Formula	Space group	Theory	Result
Ca7NiIr2O12	R32, #155	DFT-HSE06	sizes of the largest moments within atomic spheres (Ni) 1.70 μB; sizes of the largest moments within atomic spheres (Ir) 0.49 μB
AgNi2S4	Fd-3m	DFT-HSE06	sizes of the largest moments within atomic spheres (Ni) 0.94 μB; sizes of the largest moments within atomic spheres (S) 0.14 μB; sizes of the largest moments within atomic spheres (Ag) 0.10 μB
MnSnF4	C2, #5	DFT-HSE06	sizes of the largest moments within atomic spheres (Mn) 4.25 μB
MnVO4	Cm	DFT-HSE06	sizes of the largest moments within atomic spheres (Mn) 3.36 μB; sizes of the largest moments within atomic spheres (V) 0.15 μB
Zn5MnO4(BO3)2	Pmc21, #26	DFT-HSE06	sizes of the largest moments within atomic spheres (Mn) 2.94 μB
MgMn4O8	P-1, #2	DFT-HSE06	sizes of the largest moments within atomic spheres (Mn) 3.30 μB
K4CuMg3F12	Im-3m	DFT-HSE06	sizes of the largest moments within atomic spheres (Cu) 0.85 μB
Co4InO8	Cm, #8	DFT-HSE06	sizes of the largest moments within atomic spheres (Co) 1.26 μB; sizes of the largest moments within atomic spheres (O) 0.11 μB
Ni3Nb(PO4)4	Pm, #6	DFT-HSE06	sizes of the largest moments within atomic spheres (Ni) 1.72 μB; sizes of the largest moments within atomic spheres (O) 0.22 μB
Zn2CoTeO6	C2/c	DFT-HSE06	sizes of the largest moments within atomic spheres (Co) 2.61 μB
CoMn5(PO4)6	P1, #1	DFT-HSE06	sizes of the largest moments within atomic spheres (Mn) 4.29 μB; sizes of the largest moments within atomic spheres (Co) 3.12 μB; sizes of the largest moments within atomic spheres (O) 0.11 μB
EuMnI4	P2/m, #10	DFT-HSE06	sizes of the largest moments within atomic spheres (Eu) 6.94 μB; sizes of the largest moments within atomic spheres (Mn) 4.66 μB
HgIrBr6	C2/m, #12	DFT-HSE06	sizes of the largest moments within atomic spheres (Ir) 0.51 μB; sizes of the largest moments within atomic spheres (Br) 0.11 μB
Ti5O9	P-1, #2	DFT-HSE06	sizes of the largest moments within atomic spheres (Ti) 0.64 μB
Rb2KSnF8	P2/m, #10	DFT-HSE06	sizes of the largest moments within atomic spheres (F) 0.48 μB
Cs2TlWF6	Fm-3m, #225	DFT-HSE06	sizes of the largest moments within atomic spheres (W) 1.49 μB